Simulation summary

formula; system; theory; remark; thermochemical threshold Eth(0 K) [eV]
gas-phase ion-pair formation e⁻ + Ph → C6H4⁺ (SMILES c1ccccc#1) + H⁻ + e⁻; parent molecule: phenyl radical; B2GP-PLYP-D3(BJ)//ωB97X-D3(BJ); not checked against measurements; 12.49
gas-phase dissociative electron attachment e⁻ + GeEtCl → GeCl + C2H5⁻; -; r²SCAN-D4//ωB97X-D3(BJ); not checked against measurements; 2.77
the gas-phase dissociative electron attachment e⁻ + TiOCl2 → TiOCl + Cl⁻; -; CCSD(T)//ωB97X-D3(BJ); "not checked against measurements; some of this molecule's thresholds have a large triples correction"; 1.25
the gas-phase dissociative ionization e⁻ + CaBr2 → CaBr + Br⁺ + 2 e⁻; -; B2GP-PLYP-D3(BJ)//ωB97X-D3(BJ); not checked against measurements; 15.91
the gas-phase dissociative ionization e⁻ + AlCl2(NH2) → AlCl2 + NH2⁺ + 2 e⁻; -; r²SCAN-D4//ωB97X-D3(BJ); not checked against measurements; 15.41
gas-phase ion-pair formation e⁻ + AlMe3(SMe2) → AlMe3⁻ + Me2S⁺ + e⁻; -; r²SCAN-D4//ωB97X-D3(BJ); not checked against measurements; 9.09
the gas-phase dissociative ionization e⁻ + SeCl(SH) → Se(SH) + Cl⁺ + 2 e⁻; -; CCSD(T)//ωB97X-D3(BJ); not checked against measurements; 15.25
gas-phase dissociative electron attachment e⁻ + Al(SiMe3)Cl → Al(SiMe3) + Cl⁻; -; r²SCAN-D4//ωB97X-D3(BJ); not checked against measurements; 0.80
electron-attachment-induced fragmentation of an isolated Hf(SH)4 molecule into isomerized Hf(SH)3⁻ and SH; -; ωB97M-V//ωB97X-D3(BJ); not checked against measurements; 0.59
GaCl(NH2)⁺ + Cl + 2e⁻ channel in electron ionization of gaseous GaCl2(NH2); -; r²SCAN-D4//ωB97X-D3(BJ); not checked against measurements; 11.87
gas-phase dissociative electron attachment e⁻ + ZrEt4 → ZrEt3 + C2H5⁻; -; B2GP-PLYP-D3(BJ)//ωB97X-D3(BJ); not checked against measurements; 3.32
dissociative ionization of gaseous GeH2FCl into GeH2Cl + F⁺ + 2 e⁻ by electron impact; -; B2GP-PLYP-D3(BJ)//ωB97X-D3(BJ); not checked against measurements; 22.75
electron-attachment-induced fragmentation of vapor-phase VO(OH) into V(OH)⁻ and neutral O; -; r²SCAN-D4//ωB97X-D3(BJ); not checked against measurements; 5.91
the gas-phase ion-pair formation e⁻ + SnCl4(NHMe2) → SnCl4⁻ + HNMe2⁺ + e⁻; -; r²SCAN-D4//ωB97X-D3(BJ); not checked against measurements; 6.22
gas-phase dissociative electron attachment e⁻ + Ge(OH)(hfac) → Ge(OH) + hfac⁻; hfac: hexafluoroacetylacetonato; PBE0-D3(BJ)//ωB97X-D3(BJ); not checked against measurements; 0.18
formation of CF2Br⁻ and neutral CF2Br by electron attachment to gas-phase CF2BrCF2Br; parent molecule: 1,2-dibromotetrafluoroethane; ωB97M-V//ωB97X-D3(BJ); not checked against measurements; 1.46